Task: estimate the r²SCAN result for orthorhombic MnSbS2Cl (Pnma) (remark: not the ground state).
Answer: maximum atom-resolved spin moment 4.494 μ_B

Q: What does PBEsol give for the (11-20) facet of rhombohedral neodymium aluminum hydride (NdAlH6) (R-3m) (15.7 Å thick film) (remark: doubtful)?
A: The maximum atom-resolved spin moment is 2.902 μ_B.

Task: estimate the HSE06 result for the (100) facet of tetragonal Sr2MnO3F (P4/nmm) (3.8 Å thick film) (remark: not the ground state).
Answer: maximum atom-resolved spin moment 3.361 μ_B

Q: What does PBEsol+U give for the (010) facet of monoclinic iron bismuth tin oxide (FeBi2SnO6) (P2_1/c) (9.0 Å thick film)?
A: The maximum atom-resolved spin moment is 3.643 μ_B.